Simulation summary

At the HSE level, an O vacancy with added 2 H near the interface of Hf0.5Zr0.5O2/SiO2 on Si(001) (d = 0.1 Å into a-Hf0.5Zr0.5O2 from the first SiO2/Hf0.5Zr0.5O2 interface (interface 2)) (remark: one site in one model; shallow levels aren't counted; includes a wider rearrangement of the stack) shows a stable defect charge at E_F − E_V = 0, with E_V that of Si of 2 e and a thermodynamically stable charge state for E_F at the Si CBM of 0.00 e.
At the PBEsol on HSE06 geometries level, a Si dangling bond (backed by three Si) (charge 0; spin moment 1 μB; 0.7 Å into the Si from the interface; nearest its centre are Si at 0.0 Å, Si at 2.3 Å and Si at 2.3 Å) in a stack of HfO2/Si(001) interface (remark: atoms' shifts narrowly missed their lab check; one small model of the interface) shows a defect-induced initial-state ΔE_B(Si 2p) for one atom at a distance of 3.5 Å from the defect center of 0.02 eV, a defect-induced initial-state ΔE_B(Hf 4f) for one atom at a distance of 3.7 Å from the defect center of -0.01 eV, a defect-induced initial-state ΔE_B(Si 2p) for one atom at a distance of 3.8 Å from the defect center of 0.02 eV, a defect-induced initial-state ΔE_B(Si 2p) for one atom at a distance of 3.9 Å from the defect center of 0.00 eV, a change in Si 2p binding energy on introducing the defect (initial-state model, 4-atom average at 4.0 Å from the defect centre) of 0.01 eV and a defect-induced initial-state ΔE_B(O 1s) for one atom at a distance of 4.0 Å from the defect center of 0.00 eV.
At the HSE06-D3(BJ)//r2SCAN+rVV10 level, the reaction O-Ta(OEt)4* + H2O → O-Ta(OH)(OEt)3* + EtOH (co-reactant's ligand exchange; following O-H* + Ta(OEt)5 → O-Ta(OEt)4* + EtOH; the grafted Ta is bonded to one O and one OH of the surface) on α-cristobalite SiO2(101) with a single-silanol density of 4.9 nm⁻² (cell area 1.63 nm²) shows a theoretical thin-slab band gap with surface states for the starting surface of 6.18 eV, an ε_HOMO of the starting slab relative to the vacuum level of -7.38 eV, an E_LUMO − E_vac of the slab before reaction of -1.20 eV, a theoretical energy gap of the thin slab including surface states at the reaction's saddle point of 6.36 eV, a theoretical thin-slab E_g including surface states after reaction and desorption of any gaseous byproduct of 6.32 eV and a slab HOMO energy vs. vacuum after reaction (any gas-phase product removed) of -7.51 eV.
According to PBEsol on r2SCAN+rVV10 geometries, the short-circuited Ni/o-HfO2/Ni heterostructure (polar Pca2_1 phase, all layers (111)-oriented) (thickness 6 cation planes, fcc-Ni strained in plane to the ferroelectric, atomically sharp interfaces, monodomain, polarization with respect to the cubic fluorite phase) (remark: the same calculation in r2SCAN+rVV10 missed its lab check; includes any change in the interface's bonding) has a ferroelectric modulation of the electron barrier height (polarisation away from minus towards the electrode) of -0.03 eV.
At the harmonic transition-state theory on optB88-vdW//rev-vdW-DF2 level, the reaction MoH2Cp2* → MoHCp2* + H* on Si-terminated tetragonal MoSi2(112) precovered with 4.8 I per nm² (1.65 nm² cell) (remark: the same calculation in rev-vdW-DF2 missed its lab check on clean surfaces' barriers; the surface itself rearranges; the layer rearranges into a higher form than its reference, and a lower one may exist; may be too fast, as any rise to the separated fragments isn't counted) shows a log10(k_f/s⁻¹) at 200 °C of 7.2, a log10(k_f/s⁻¹) at 300 °C of 8.1 and a log10(k_f/s⁻¹) at 400 °C of 8.8.
According to harmonic transition-state theory on optB88-vdW//rev-vdW-DF2, the reaction Ru(dmbd)(CO)3* → Ru(CH3C(CH2)C(CH2)CH2)(CO)3* + H* on Ru(10-15) precovered with 5.9 NH per nm² (1.69 nm² cell, dmbd: 2,3-dimethylbutadiene) (remark: the same calculation in rev-vdW-DF2 missed its lab check on clean surfaces' barriers; the layer rearranges into a higher form than its reference, and a lower one may exist; an adsorbed state may be short-lived; the barrier may be far too high, as the path may not begin at the reactant's lowest pose; the search may have missed a lower arrangement of the layer; may be too fast, as any rise to the separated fragments isn't counted; further bonds break past the saddle) has a log10(k_f/s⁻¹) at 200 °C of 8.9, a log10(k_f/s⁻¹) at 300 °C of 9.6 and a log10(k_f/s⁻¹) at 400 °C of 10.0.
According to GGA-PBEsol, diffusion of the pair of substitutional C and a vacancy on Si sites along the (131) twin boundary in C54 TiSi2 (axis convention a < b < c (shortest to longest)) (remark: not checked against measurements) has a migration barrier E_m, [10-1] direction of 1.42 eV, an activation energy for in-plane migration normal to [10-1] of 1.63 eV, an excess migration barrier over bulk for the easiest direction of 0.19 eV and a migration barrier in the easiest direction minus the bulk's, plus the segregation energy of -1.30 eV.
According to r²SCAN, InAs (F-43m) with a substitutional calcium concentration of 1.1×10²¹ cm⁻³ (6.25% of the indium sublattice) (neutral dopants in a periodic supercell, lattice constants fixed at the undoped r2SCAN+rVV10 values, without SOC) (remark: not checked against measurements) has a Fermi level position below the valence band maximum of 0.221 eV and a conduction band edge energy measured from the Fermi level of 0.603 eV.
According to LAK on r2SCAN geometries, an O atom (bonded to 2 Ga and 1 Zn; 3.28 Å from the defect) at interstitial H (charge -1; as a hydroxyl; nearest metals Ga at 2.4 Å, Ga at 2.6 Å, Ga at 2.9 Å, Zn at 3.0 Å and Ga at 3.1 Å) in amorphous Ga-Zn-O with Ga:Zn = 2:1 (remark: such values missed their lab check; a learned potential made the glass; metals trap two of the electrons) has a nuclear quadrupole coupling constant C_Q of ¹⁷O of 5.49 MHz.
At the r2SCAN+rVV10 with HSE06 band edges level, Ag_Al in aluminium antimonide (μ_i = μ_i(pure element) for every species) (remark: not checked against measurements) shows a formation energy with the Fermi level at midgap of 1.80 eV and a lowest-formation-energy charge state at midgap of -2 e.
According to PBE0-D3(BJ)/SMD//B3LYP-D4, the aqueous cleavage of the Si-O bond of SiF-O at a corner of the prism Si6O9, on the edge between its two triangles, whose other corners bear H (a cluster model of SiO2) by F⁻ (1 M etchant, 3 more waters treated explicitly, associative channel) (remark: this method missed its lab check) has a Gibbs free energy of the reactant complex relative to the separated reactants at 25 °C of 33.6 kJ/mol, a free energy of the Si–F bond-forming transition state TS1 relative to the isolated reactants at 25 °C of 43.3 kJ/mol, a ΔG(INT1, adduct) at 25 °C relative to separated reactants of 4.8 kJ/mol, a ΔG of TS2 vs. separated reactants (Si–O formation, 25 °C) of 19.9 kJ/mol, a Gibbs energy ΔG of the 2nd intermediate (addition complex) relative to the infinitely separated reactants at 25 °C of 15.6 kJ/mol and a relative Gibbs energy of transition state 3 (Si-O cleavage and 3 H transfers, separated reactants = 0, 25 °C) of 55.2 kJ/mol.
According to HSE, Be_Al in sapphire (aluminium oxide) (charge +1, spin 1, about C1 symmetry, nucleus: O with 3 Al at 1.81 to 1.86 Å, 2.63 Å from the atom with the most spin) has a spin-up minus spin-down p occupation in the atom's PAW sphere of 0.049 electrons.
At the r2SCAN on HSE06 geometries level, V_O–Al_Zr in monoclinic zirconium oxide (P21/c, No. 14) (charge 0, spin 1/2, on the O site with 3 Zr at a mean 2.09 Å, about C1 symmetry, nucleus: O with 1 Al at 1.92 Å and 2 Zr at 2.04 to 2.07 Å, 3.7 Å from the atom with the most spin) (remark: the sign means little, as η is near 1) shows a ¹⁷O C_Q of 0.60 MHz.
At the r2SCAN molecular dynamics level, the recoil ejection of HfF from the surface of rearranged form of amorphous HfO2 with F, then modified (O replaced by 2 F: 1.7 per nm²) (outward-normal kick to HfF (1× Hf-O, 6× Hf-F surface bonds, Hf at −1.76 Å relative to the highest atom), 1.19 nm² cell area, 0 K, one trajectory, 16.27 eV recoil, fragment comprising the kicked atoms and ligands that remained bound to them, less any that dissociated) (remark: may be off, as the trajectory didn't conserve energy well; a learned potential made the glass) shows a kinetic energy associated with the fragment's normal velocity at 14.39 fs of 14.80 eV, a kinetic energy associated with the fragment's normal velocity at 28.76 fs of 11.74 eV, a kinetic energy associated with the fragment's normal velocity at 43.95 fs of 8.14 eV, a kinetic energy associated with the fragment's normal velocity at 63.66 fs of 4.78 eV, a kinetic energy associated with the fragment's normal velocity at 88.55 fs of 3.62 eV and a kinetic energy associated with the fragment's normal velocity at 115.1 fs of 3.05 eV.
At the r2SCAN ΔSCF on HSE06 geometries level, a Si atom (bonded to 3 Si at 2.37 to 2.38 Å; 3.8 Å from the defect's centre; 1.7 Å into the Si0.75Ge0.25 from the interface) at a Si vacancy (charge 0; 2.0 Å into the Si0.75Ge0.25 from the interface) in a stack of SiO2 on Si0.75Ge0.25(001) strained to Si (remark: atoms' shifts narrowly missed their lab check; one small model of the interface; the alloy is an ordered stand-in; atoms move off their sites; the frozen core made Si's shifts 12% too large in test molecules) shows a ΔBE(Si 2p) vs. the interior average of defect-free Si0.75Ge0.25 of -0.70 eV.
At the DFT-LDA level, Sr/Ge co-substituted wurtzite GaN with cation-site fractions of 12.5% Sr and 12.5% Ge (zero stress, single Ga36Sr6Ge6N48 SQS, homogeneous polarization switching via the nonpolar h-BN-like phase) (remark: not checked against measurements) shows a ferroelectric switching energy barrier of 415.7 meV per formula unit, an energy difference between the reversed and initial states at fixed dopant positions of -6.3 meV per formula unit and a spontaneous polarization P_s (half the switched charge along c) of 128.3 μC cm⁻².
At the HSE level, a silicon vacancy near the interface of SiO2 with the (001) surface of relaxed Si0.25Ge0.75 (1.0 Å into the Si0.25Ge0.75 from interface 1, at a site bonded to 1 Ge + 1 O + 2 Si) (remark: one site in one model) shows a total spin magnetization in charge state -1 of 1 Bohr magnetons, a shortest interatomic distance across the vacant site, O-Si, for charge state q = -1 of 1.66 Å and a Hirshfeld spin on the main spin-bearing atom, Si, q = -1 of 0.53 Bohr magnetons.
At the r²SCAN level, scandium trialuminide (Pm-3m, No. 221) (L1₂ structure, superimposed hydrostatic pressure of 8 GPa, [111] tension, other stresses relaxed, stress and strain relative to the pressurized cell) shows a relative change in volume ΔV/V_0 under 30% tensile strain of 24.4 %, a relative change in volume ΔV/V_0 under 32.5% tensile strain of 26.6 % and a relative change in volume ΔV/V_0 under 35% tensile strain of 28.9 %.
At the ωB97X-D3(BJ) level, the pre-reaction complex of the gas-phase ligand exchange TaHI4 + BH3 → TaH2I3 + BH2I (in the singlet electronic state) shows a B-I bond distance (bond that forms during the reaction) of 3.53 Å and a Mayer bond order of the B–I bond formed in the reaction of 0.00.
At the r2SCAN on r2SCAN+rVV10 geometries level, a C atom (in C5H5Mg; bonded to H, 2 C and Mg; one of 5 alike) of the adsorbed product of the step O-H* + MgCp2 → O-Mg(C5H5)* + CpH on hydroxylated anatase TiO2(001), with 4.7 terminal OH per nm² (coverage 0.78 per nm²) (remark: the real surface's full reconstruction is left out; the product may have lower forms) shows a Bader effective charge of carbon in the ground state of -0.17 e, a Bader atomic charge q(C) in the core-hole final state, hole charge counted of -1.30 e, a number of electrons gained by the adsorbate on core-hole formation from Bader analysis, which overestimates the charge transfer of 0.09 and a difference between the highest and lowest initial-state C 1s shifts of like atoms of 0.09 eV.
At the r2SCAN ΔSCF on r2SCAN+rVV10 geometries level, an O atom (bonded to O and 2 Zn of the surface) of adsorbed atomic O on hydroxylated wurtzite ZnO(0001), with 5.6 bridging OH per nm² (coverage 0.92 per nm²) (remark: the slab has an unscreened polarization field; the slab's own field lowers the top's lines by roughly 0.2 eV against the substrate's; a bond of the surface opens; less sure, as electrons probably drifted into a level that the hole pulls down) shows an O 1s core-level binding energy (CLBE, from the surface's pre-adsorption vacuum level, aligned to one measured peak) of 534.74 eV and an O 1s BE shift from the substrate signal of 1.47 eV.
At the optB86b-vdW on r2SCAN geometries level, Os_i in tungsten silicide (I4/mmm, No. 139) (remark: not checked against measurements; may not be converged with the cell's size) shows a dissolution energy of Os, referenced to bulk Os of 6.01 eV.
At the r²SCAN level, interstitial H near the interface of Al2O3 on Si(001) (0.2 Å into the amorphous Al2O3 from interface 1, the upper (001) face of Si against Al2O3, bonded to 1 O at charge +1, bonded to 1 Si at charge -1) (remark: one site in one model; includes a wider rearrangement of the stack; not converged with the cell's size; its depth differs with its charge; the same calculation in HSE06 missed its lab check) shows a (+1/-1) charge transition level above the Si VBM of 0.36 eV.
At the DFT-LDA level, Ruddlesden-Popper Sr5Ti4O13 with 2 Sr replaced by Ca per 2 formula units (lowest arrangement found, stress-free, space group Cc, the ideal Ruddlesden-Popper cell's axes a ≤ b) (remark: not checked against measurements; includes local shifts around the defects) shows a mean Ti polar displacement ⟨u_a⟩ of 0.022 Å, a mean polar off-centring of titanium along the b axis of 0.022 Å and a c component of the average Ti polar displacement of 0.004 Å.
According to r²SCAN, Sc on Si's site next to interstitial F in 4H-SiC (P63mc) (4H polytype, charge -2, on the Si site with 4 C at 1.88 to 1.89 Å, atom: C with 3 Si at 1.77 to 1.87 Å, 1 Sc at 2.15 Å and 1 F at 2.25 Å, 2.1 Å from the defect) has a ground-state partial charge on carbon from Bader analysis of -2.59 e and a defect-induced change in the Bader charge on carbon of 0.14 e.
According to r2SCAN+rVV10//rev-vdW-DF2, SiH3SiH2SiH2 adsorbed on the mixed cobalt/silicon-terminated (100) face of CoSi already covered with 8.5 chlorine atoms per square nanometer (supercell area of 1.17 nm²) (remark: the same calculation in rev-vdW-DF2 missed its lab check on clean surfaces; the surface itself rearranges; the layer rearranges into a higher form than its reference, and a lower one may exist; an adsorbate has partly split; an adsorbed state may be short-lived; the clean surface was searched harder than the layer; the slab's lower magnetic state isn't used) has a ΔΔE_ads vs. clean surface (positive = weaker binding) of 4.50 eV.
According to r²SCAN, Nb7B4C4 (Immm, No. 71) (r2SCAN-relaxed structure, a < b < c) has a ballistic conductance per unit area across the (001) plane of 0.158 ×10¹⁵ S/m², a ballistic conductance per unit area across the (100) plane of 0.475 ×10¹⁵ S/m², a ballistic conductance per unit area across the (010) plane of 0.421 ×10¹⁵ S/m², a ballistic conductance per unit area across the (110) plane of 0.431 ×10¹⁵ S/m², a ballistic conductance per unit area across the (101) plane of 0.473 ×10¹⁵ S/m² and a ballistic conductance per unit area across the (011) plane of 0.420 ×10¹⁵ S/m².
At the transition-state theory on r2SCAN+rVV10 level, a single Mg adatom at an A step (with a square microfacet) of Mg(0001) (remark: this method missed its lab check on barriers) shows a Γ_hop per path for step descent at 25 °C of 8.8e+09 s⁻¹, a Γ_hop per path for step descent at 100 °C of 3e+10 s⁻¹ and a Γ_hop per path for step descent at 250 °C of 1.2e+11 s⁻¹.
According to LAK on r2SCAN geometries, an O atom (bonded to 3 In and 1 Zn; 2.99 Å from the defect) at interstitial H (charge -1; as H on metal; nearest metals In at 1.8 Å, Zn at 1.9 Å, Ga at 2.7 Å, Zn at 2.8 Å and In at 3.6 Å) in amorphous In-Ga-Zn oxide (In:Ga:Zn = 2:1:2) (remark: such values missed their lab check; a learned potential made the glass; usually not the lowest form at this charge; includes a lasting rearrangement of the glass) has a nuclear quadrupole coupling constant C_Q of ¹⁷O of 4.07 MHz.
According to HSE06 (relaxed in HSE06), one H atom captured in an O vacancy in a-InGaSnO_x (In:Ga:Sn = 1:1:1) (remark: a learned potential made the glass; not checked against measurements) has a site-to-site variation (standard deviation) of the reaction energy per H, vacancy (q = 0) filled from H2 gas to give the filled vacancy (q = +1), Fermi level at CBM of 0.49 eV and a site-to-site variation (standard deviation) of the reaction energy per H, vacancy (q = +2) filled from H2 gas to give the filled vacancy (q = +1), Fermi level at CBM of 0.35 eV.
According to r²SCAN, B_i in iridium(IV) oxide (P42/mnm, No. 136) (preferred site, B with 4 O nearest neighbors, B2H6 as B source and H2 as by-product) (remark: not checked against measurements) has a heat of solution without zero-point correction of -0.45 eV and a ZPE-corrected solution energy of -0.75 eV.
At the level of a mean-field microkinetic model on optB88-vdW//rev-vdW-DF2 (worse than guessing on published processes), two-step (AB) thermal ALD of Co on single-crystal Co(0001), A = Co(CH2CHCH2)(CO)3, B = O2 (doses: 10 Pa for 2 s then 100 Pa for 10 s, with 5 s purges) (remark: this model missed its lab check; the growth of metal is probably false, as such processes give oxides; the model has no sink for the precursor's carbon, so any that stays limits growth; saturation is unsure, as dense layers rebuild the surface; self-limited growth) shows a net number of Co atoms deposited per unit area per cycle at 200 °C of 6.9 atoms/nm², a net number of Co atoms deposited per unit area per cycle at 300 °C of 6.0 atoms/nm² and a net number of Co atoms deposited per unit area per cycle at 400 °C of 7.0 atoms/nm².